DFT results

With LAK on r²SCAN geometries, we obtain for an O atom (bonded to 3 In and 1 Zn; 3.74 Å from the defect) at an O vacancy (charge 0; the missing O was bonded to 3 In and 1 Ga; nearest metals In at 1.7 Å, In at 2.3 Å, Ga at 2.5 Å, Ga at 2.8 Å and In at 2.8 Å) in amorphous phase of In-Ga-Zn-O with 2:3:1 cation stoichiometry (remark: such values missed their lab check; a learned potential made the glass) a C_Q (e²qQ/h) of ¹⁷O of 1.33 MHz.
Calculations on an O atom (bonded to 2 In and 2 Ga at 1.91 to 2.48 Å) in amorphous In-Ga oxide (In:Ga = 1:2) (defect-free, quenched sample 4) with HSE06 on r²SCAN geometries (remark: such values missed their lab check; a learned potential made the glass) yield a C_Q (e²qQ/h) of ¹⁷O of 3.43 MHz.
With r²SCAN, we obtain for an O atom (bonded to 1 In and 3 Zn; 3.79 Å from the defect) at two interstitial H from a split H2 (charge 0; as one H on metal and a hydroxyl; the metals nearest to either H are Zn at 1.8 Å, In at 2.0 Å, Zn at 2.5 Å, In at 2.6 Å and In at 2.6 Å) in amorphous indium zinc oxide with an atomic In:Zn ratio of 2:1 (remark: such values missed their lab check; a learned potential made the glass) a C_Q (e²qQ/h) of ¹⁷O of -2.41 MHz and a quadrupolar asymmetry parameter ηQ of 0.57.